Relaxed structures from a DFT study of a vacancy of Ge next to interstitial F in Ge (Fd-3m)

They can include metastable forms and reference structures, such as a clean host or a free molecule. Learned potentials proposed many of the starting structures, and made any amorphous part.

A periodic cell (FGe255, charge +1), relaxed in r2SCAN:
256
Lattice="-11.3521 11.3521 11.3521 11.3521 -11.3521 11.3521 11.3521 11.3521 -11.3521" pbc="T T T"
Ge 12.767 9.931 -9.932
Ge 14.188 8.513 -8.514
Ge 11.345 11.355 -8.519
Ge 12.765 7.095 -7.095
Ge 9.917 9.938 -7.107
Ge 14.189 5.676 -5.671
Ge 5.677 8.504 -5.679
Ge 11.344 8.517 -5.681
Ge 8.451 11.356 -5.741
Ge 7.096 4.254 -4.254
Ge 9.929 7.098 -4.261
Ge 7.084 9.939 -4.273
Ge 12.761 9.941 -4.266
Ge 9.893 12.774 -4.297
Ge 12.773 4.252 -4.246
Ge 11.326 11.354 -2.864
Ge 2.836 2.832 -2.831
Ge 8.52 2.835 -2.832
Ge 14.197 2.829 -2.819
Ge 19.852 2.846 -2.824
Ge 5.677 5.674 -2.839
Ge 11.353 5.677 -2.836
Ge 2.84 8.507 -2.834
Ge 8.509 8.517 -2.846
Ge 5.673 11.352 -2.841
Ge 2.843 14.188 -2.837
Ge 8.508 14.187 -2.845
Ge 15.603 4.35 -1.503
Ge 1.415 1.416 -1.414
Ge 7.097 1.419 -1.415
Ge 18.433 1.405 -1.406
Ge 4.254 4.258 -1.419
Ge 9.939 4.254 -1.42
Ge 1.42 7.094 -1.416
Ge 7.094 7.096 -1.424
Ge 12.764 7.109 -1.424
Ge 4.259 9.931 -1.42
Ge 9.923 9.941 -1.428
Ge 1.424 12.771 -1.418
Ge 7.09 12.772 -1.422
Ge 4.258 15.612 -1.419
Ge 1.418 18.447 -1.418
Ge 12.893 1.393 -1.297
Ge 17.155 3.082 -0.127
Ge 2.834 -0.003 0.002
Ge 8.517 0 0.003
Ge 19.847 -0.012 0.022
Ge -0.003 2.84 0.001
Ge 5.677 2.842 -0.002
Ge 11.363 2.82 -0.005
Ge 2.837 5.675 0.003
Ge 8.518 5.674 -0.001
Ge 14.2 5.701 -0.008
Ge 0.021 8.537 -0.003
Ge 5.677 8.511 0.001
Ge 11.347 8.525 -0.005
Ge 2.848 11.358 0
Ge 8.509 11.354 -0.001
Ge 0.005 14.187 0.002
Ge 5.678 14.194 -0.001
Ge 2.837 17.029 0.001
Ge 14.356 0.016 0.238
F 15.969 2.394 1.06
Ge 18.388 -1.408 1.425
Ge 4.256 1.424 1.414
Ge 9.939 1.415 1.424
Ge 21.278 1.421 1.414
Ge 1.417 4.259 1.421
Ge 7.094 4.26 1.418
Ge 12.778 4.258 1.386
Ge -1.388 7.133 1.424
Ge 4.256 7.095 1.42
Ge 9.935 7.098 1.41
Ge 1.433 9.946 1.423
Ge 7.095 9.931 1.417
Ge -1.415 12.772 1.422
Ge 4.261 12.776 1.42
Ge 9.927 12.771 1.419
Ge 1.415 15.613 1.419
Ge 16.791 0.016 2.672
Ge 19.842 -2.831 2.842
Ge 5.676 0.005 2.827
Ge 11.339 -0.034 2.832
Ge 2.834 2.84 2.839
Ge 8.513 2.836 2.833
Ge 19.847 2.829 2.831
Ge -0.006 5.676 2.838
Ge 5.674 5.677 2.839
Ge 11.356 5.681 2.849
Ge -2.833 8.525 2.842
Ge 2.838 8.513 2.84
Ge 8.515 8.514 2.845
Ge 5.674 11.349 2.842
Ge 0.005 11.356 2.841
Ge 11.345 11.356 2.842
Ge -2.835 14.187 2.842
Ge 2.837 14.192 2.842
Ge 8.507 14.184 2.84
Ge -0.008 17.033 2.841
Ge 5.673 17.027 2.838
Ge 14.095 2.901 2.933
Ge 18.325 1.393 4.135
Ge 4.253 -1.406 4.243
Ge 15.594 -1.441 4.238
Ge 9.931 4.256 4.249
Ge 15.642 4.258 4.25
Ge 9.923 -1.433 4.264
Ge 1.414 1.42 4.253
Ge 7.094 1.419 4.252
Ge 12.757 1.364 4.271
Ge -1.431 4.252 4.255
Ge 4.256 4.261 4.26
Ge -4.253 7.11 4.264
Ge 1.418 7.095 4.262
Ge 7.093 7.095 4.258
Ge 12.775 7.106 4.253
Ge -1.411 9.941 4.267
Ge 4.255 9.931 4.26
Ge 9.927 9.937 4.262
Ge -4.243 12.772 4.274
Ge 1.422 12.772 4.262
Ge 7.09 12.768 4.26
Ge -1.418 15.607 4.26
Ge 4.255 15.611 4.259
Ge 5.679 -2.815 5.655
Ge 11.349 -2.849 5.678
Ge 2.834 0.003 5.671
Ge 8.512 0.001 5.672
Ge 14.195 -0.034 5.689
Ge -0.008 2.838 5.669
Ge 5.674 2.835 5.671
Ge 17.033 2.82 5.665
Ge 11.349 2.854 5.679
Ge -2.84 5.677 5.675
Ge 2.835 5.681 5.684
Ge 8.512 5.678 5.678
Ge 14.179 5.681 5.672
Ge -5.672 8.525 5.68
Ge 0.004 8.517 5.684
Ge 5.674 8.515 5.683
Ge 11.348 8.52 5.68
Ge -2.813 11.354 5.702
Ge 2.842 11.355 5.683
Ge 8.505 11.353 5.688
Ge -5.674 14.186 5.681
Ge 0.007 14.19 5.684
Ge 5.674 14.192 5.678
Ge -2.838 17.023 5.679
Ge 7.096 -7.088 7.088
Ge 9.931 -4.258 7.097
Ge 15.603 -4.262 7.092
Ge 4.252 -4.219 7.064
Ge 7.093 -1.41 7.09
Ge 12.764 -1.433 7.105
Ge 4.254 1.42 7.091
Ge 9.935 1.411 7.093
Ge 15.603 1.415 7.089
Ge 7.095 4.249 7.089
Ge -4.257 4.255 7.088
Ge 1.416 4.255 7.094
Ge 12.778 4.256 7.097
Ge -7.086 7.098 7.093
Ge -1.416 7.098 7.098
Ge 4.261 7.101 7.109
Ge 9.934 7.095 7.094
Ge -4.249 9.941 7.105
Ge 1.431 9.938 7.111
Ge 7.088 9.932 7.108
Ge -7.095 12.771 7.101
Ge -1.379 12.774 7.134
Ge 4.262 12.773 7.102
Ge 9.923 12.774 7.105
Ge 11.356 -5.675 8.511
Ge 5.694 -5.614 8.462
Ge 2.834 -2.827 8.508
Ge 8.522 -2.821 8.506
Ge 5.674 0.005 8.51
Ge 11.356 0.001 8.515
Ge 2.834 2.835 8.511
Ge 8.516 2.839 8.511
Ge -5.675 5.674 8.51
Ge -0.003 5.671 8.513
Ge 5.675 5.664 8.511
Ge 11.35 5.678 8.516
Ge -2.831 8.517 8.519
Ge 2.834 8.521 8.538
Ge 8.51 8.509 8.518
Ge 14.183 8.514 8.513
Ge 5.654 11.34 8.533
Ge -5.675 11.354 8.519
Ge 11.34 11.353 8.523
Ge 0.064 11.356 8.577
Ge 9.94 -7.088 9.931
Ge 7.104 -4.229 9.923
Ge 4.253 -1.409 9.929
Ge 9.937 -1.41 9.935
Ge 1.402 1.42 9.918
Ge 7.097 1.417 9.931
Ge 4.254 4.25 9.932
Ge 9.939 4.249 9.932
Ge -1.422 4.254 9.931
Ge -4.253 7.096 9.933
Ge 1.421 7.087 9.939
Ge 7.103 7.07 9.925
Ge -7.093 9.931 9.933
Ge -1.404 9.939 9.944
Ge 9.92 9.932 9.94
Ge 4.25 9.944 9.992
Ge 8.566 -5.614 11.334
Ge 5.681 -2.821 11.347
Ge 2.829 0.003 11.346
Ge 5.687 8.485 11.341
Ge 8.518 0.005 11.353
Ge -0.005 2.833 11.35
Ge 5.677 2.836 11.351
Ge -2.838 5.674 11.35
Ge 2.84 5.666 11.356
Ge 8.517 5.664 11.353
Ge -5.677 8.511 11.351
Ge 0.003 8.504 11.35
Ge 11.345 8.515 11.353
Ge 7.178 -7.002 12.777
Ge 4.261 -4.234 12.767
Ge 1.412 -1.41 12.771
Ge 7.099 -1.409 12.775
Ge 4.255 1.42 12.772
Ge 1.416 4.249 12.77
Ge 7.096 4.25 12.774
Ge -4.257 4.258 12.774
Ge -7.096 7.095 12.772
Ge -1.417 7.09 12.777
Ge 4.253 7.09 12.775
Ge 9.919 7.101 12.767
Ge -4.257 9.931 12.769
Ge 1.437 9.911 12.786
Ge 5.683 -5.651 14.18
Ge 2.839 -2.824 14.189
Ge 5.681 0.003 14.199
Ge 2.834 2.834 14.194
Ge -0.009 5.658 14.191
Ge 5.671 5.666 14.188
Ge -2.842 8.507 14.188
Ge 2.811 8.469 14.217
Ge 4.257 -1.41 15.615
Ge 1.413 1.419 15.615
Ge -1.426 4.247 15.61
Ge 4.258 4.249 15.612
Ge -4.261 7.094 15.607
Ge 1.402 7.058 15.625
Ge 7.089 7.087 15.606
Ge 2.834 0.004 17.034
Ge -0.008 2.837 17.036
Ge -2.835 5.677 17.024
Ge 2.836 5.658 17.037
Ge 1.414 -1.415 18.452
Ge 1.418 4.247 18.454

A periodic cell (FGe255, charge -1, net moment 2 μB), relaxed in r2SCAN:
256
Lattice="-11.3521 11.3521 11.3521 11.3521 -11.3521 11.3521 11.3521 11.3521 -11.3521" pbc="T T T"
Ge 11.342 11.357 -8.518
Ge 12.77 7.096 -7.097
Ge 9.923 9.937 -7.099
Ge 8.511 5.68 -5.68
Ge 14.189 5.676 -5.677
Ge 11.347 8.517 -5.68
Ge 8.488 11.363 -5.7
Ge 7.098 4.258 -4.259
Ge 18.445 4.253 -4.251
Ge 9.933 7.095 -4.258
Ge 7.091 9.937 -4.269
Ge 12.77 9.93 -4.259
Ge 9.922 12.769 -4.269
Ge 7.093 15.601 -4.267
Ge 15.612 7.079 -4.247
Ge 8.52 2.838 -2.84
Ge 14.187 2.84 -2.83
Ge 17.016 5.645 -2.815
Ge 5.676 5.681 -2.846
Ge 11.356 5.671 -2.843
Ge 8.511 8.517 -2.844
Ge 14.189 8.507 -2.84
Ge 5.674 11.353 -2.843
Ge 11.347 11.352 -2.846
Ge 2.836 14.191 -2.834
Ge 7.1 1.419 -1.421
Ge 12.856 1.378 -1.372
Ge 18.431 1.424 -1.418
Ge 9.948 4.247 -1.418
Ge 15.65 4.172 -1.372
Ge 4.257 4.259 -1.423
Ge 7.098 7.093 -1.423
Ge 12.781 7.08 -1.418
Ge 4.257 9.931 -1.423
Ge 9.935 9.93 -1.423
Ge 1.417 12.767 -1.418
Ge 7.096 12.771 -1.423
Ge 4.26 15.61 -1.418
Ge 1.42 18.452 -1.41
Ge 2.834 0.01 0.006
Ge 8.523 0.002 0
Ge 5.677 2.837 -0.005
Ge 11.375 2.812 -0.014
Ge 2.834 5.673 -0.002
Ge 8.521 5.67 -0.005
Ge 14.216 5.652 -0.014
Ge 5.676 8.512 -0.003
Ge 11.357 8.507 -0.005
Ge 2.836 11.346 -0.001
Ge 8.516 11.351 -0.003
Ge 0 14.186 0.002
Ge 5.681 14.191 -0.001
Ge 2.841 17.027 0.002
Ge 0 19.867 0.002
Ge 14.459 0.161 0.101
Ge 16.866 2.568 0.102
Ge 1.415 -1.415 1.422
Ge 7.101 -1.418 1.418
Ge 12.879 -1.327 1.37
Ge 4.257 1.423 1.422
Ge 9.942 1.423 1.42
Ge 21.265 1.413 1.413
Ge 18.354 4.149 1.37
Ge 1.412 4.254 1.416
Ge 7.096 4.255 1.415
Ge 12.726 4.301 1.404
Ge 4.254 7.093 1.416
Ge 9.916 7.112 1.417
Ge 15.605 7.086 1.42
Ge 1.411 9.925 1.417
Ge 7.089 9.939 1.416
Ge -1.421 12.768 1.42
Ge 4.257 12.77 1.418
Ge 1.424 15.603 1.419
Ge -1.412 18.439 1.419
F 15.065 1.96 2.233
Ge 16.974 0.054 2.665
Ge 2.837 -2.836 2.836
Ge 8.521 -2.836 2.838
Ge 14.189 -2.813 2.828
Ge 5.677 -0.003 2.837
Ge 11.376 -0.002 2.818
Ge 2.834 2.838 2.837
Ge 8.515 2.837 2.836
Ge 19.84 2.838 2.828
Ge -0.008 5.672 2.836
Ge 5.675 5.672 2.832
Ge 11.325 5.703 2.846
Ge 17.03 5.651 2.818
Ge 2.836 8.512 2.837
Ge 8.503 8.524 2.838
Ge -0.001 11.349 2.838
Ge 5.674 11.354 2.839
Ge 2.84 14.187 2.839
Ge 0.006 17.022 2.836
Ge -2.831 19.859 2.831
Ge 13.965 3.062 3.104
Ge 12.779 -4.247 4.246
Ge 9.948 -1.414 4.246
Ge 15.636 -1.37 4.191
Ge 18.398 1.392 4.191
Ge -1.43 4.248 4.246
Ge 7.098 -4.257 4.257
Ge 18.442 -4.247 4.253
Ge 4.257 -1.422 4.259
Ge 1.413 1.418 4.256
Ge 7.096 1.416 4.256
Ge 12.679 1.416 4.348
Ge 4.255 4.255 4.253
Ge 9.917 4.264 4.264
Ge 15.611 4.348 4.347
Ge 1.415 7.093 4.254
Ge 7.088 7.096 4.251
Ge 12.764 7.11 4.264
Ge -1.42 9.929 4.257
Ge 4.253 9.934 4.257
Ge 9.932 9.94 4.251
Ge -4.254 12.77 4.259
Ge 1.419 12.768 4.258
Ge 7.093 12.775 4.257
Ge -1.42 15.609 4.255
Ge 4.259 15.608 4.258
Ge 8.511 -5.679 5.678
Ge 14.188 -5.67 5.673
Ge 5.674 -2.847 5.681
Ge 11.355 -2.839 5.672
Ge 17.017 -2.812 5.652
Ge 2.835 -0.001 5.674
Ge 8.517 -0.004 5.673
Ge 14.203 0 5.662
Ge -0.007 2.839 5.673
Ge 5.674 2.834 5.673
Ge 17.027 2.824 5.662
Ge 11.291 2.854 5.739
Ge -2.838 5.672 5.672
Ge 2.837 5.674 5.671
Ge 8.503 5.682 5.679
Ge 14.174 5.736 5.738
Ge -5.672 8.51 5.673
Ge 0.003 8.516 5.678
Ge 5.674 8.511 5.67
Ge 11.346 8.524 5.679
Ge -2.83 11.353 5.681
Ge 2.841 11.355 5.681
Ge 8.517 11.354 5.67
Ge -5.676 14.192 5.674
Ge -0.001 14.19 5.675
Ge 5.672 14.186 5.681
Ge 12.768 -7.092 7.093
Ge 9.932 -4.258 7.094
Ge 15.61 -4.247 7.083
Ge 7.095 -1.425 7.094
Ge 12.778 -1.418 7.085
Ge 4.254 1.417 7.094
Ge 9.895 1.414 7.134
Ge 15.604 1.423 7.093
Ge 1.415 4.259 7.093
Ge 7.088 4.254 7.095
Ge 12.76 4.268 7.118
Ge -7.091 7.132 7.133
Ge -1.419 7.095 7.094
Ge 4.254 7.093 7.09
Ge 9.93 7.097 7.096
Ge -4.252 9.932 7.094
Ge 1.423 9.935 7.101
Ge 7.1 9.928 7.079
Ge -7.094 12.773 7.094
Ge -1.404 12.768 7.105
Ge 4.261 12.766 7.108
Ge 1.424 15.604 7.092
Ge 14.188 -8.513 8.512
Ge 11.343 -5.681 8.518
Ge 8.508 -2.847 8.518
Ge 14.187 -2.84 8.511
Ge 5.674 -0.003 8.513
Ge 11.353 -0.006 8.513
Ge -2.837 2.84 8.511
Ge 2.836 2.839 8.512
Ge 8.49 2.84 8.537
Ge -5.671 5.675 8.513
Ge 0.004 5.684 8.518
Ge 5.673 5.674 8.509
Ge 11.344 5.684 8.529
Ge -8.517 8.538 8.537
Ge -2.829 8.519 8.518
Ge 2.848 8.518 8.513
Ge 8.514 8.514 8.51
Ge 5.696 11.332 8.505
Ge -5.674 11.353 8.513
Ge 0.03 11.364 8.537
Ge 8.51 14.179 8.513
Ge 12.766 -9.929 9.933
Ge 9.916 -7.101 9.936
Ge 7.089 -4.276 9.936
Ge 12.766 -4.26 9.931
Ge 4.257 -1.425 9.931
Ge 9.931 -1.426 9.933
Ge 1.416 1.419 9.929
Ge 7.079 1.416 9.947
Ge -1.417 4.261 9.931
Ge 4.252 4.261 9.933
Ge 9.928 4.255 9.942
Ge -4.251 7.097 9.933
Ge 1.424 7.111 9.936
Ge 7.097 7.087 9.926
Ge -7.093 9.949 9.947
Ge -1.401 9.939 9.936
Ge 4.252 9.949 9.933
Ge 9.94 9.93 9.926
Ge 2.838 -0.002 11.348
Ge 5.686 8.515 11.326
Ge 8.512 11.342 11.326
Ge 11.34 -8.518 11.354
Ge 8.466 -5.721 11.367
Ge 11.338 -2.854 11.354
Ge 5.673 -2.848 11.352
Ge 8.512 -0.004 11.353
Ge 0.002 2.841 11.35
Ge 5.666 2.841 11.358
Ge -2.823 5.69 11.354
Ge 2.841 5.687 11.354
Ge 8.513 5.675 11.354
Ge -5.673 8.516 11.353
Ge 0.045 8.561 11.367
Ge 9.908 -4.283 12.767
Ge 1.42 -1.421 12.767
Ge 7.093 -1.426 12.77
Ge -1.418 1.421 12.768
Ge 4.252 1.419 12.774
Ge -4.249 4.264 12.769
Ge 1.421 4.263 12.768
Ge 7.09 4.26 12.774
Ge -7.093 7.097 12.772
Ge -1.394 7.119 12.767
Ge 4.262 7.114 12.765
Ge 7.107 9.92 12.756
Ge 2.839 -2.839 14.188
Ge 8.511 -2.845 14.19
Ge 0.003 0 14.184
Ge 5.678 -0.002 14.189
Ge -2.837 2.84 14.189
Ge 2.837 2.842 14.189
Ge 8.511 2.839 14.189
Ge -5.674 5.676 14.19
Ge 0.003 5.683 14.189
Ge 5.671 5.685 14.186
Ge 7.09 -4.272 15.598
Ge 4.259 -1.42 15.608
Ge 1.421 1.42 15.606
Ge -1.417 4.26 15.607
Ge 4.257 4.262 15.608
Ge 2.841 0.001 17.025
Ge 0.002 2.838 17.024
Ge 1.421 -1.412 18.447
Ge -1.418 1.421 18.442
Ge 0.001 0.002 19.861
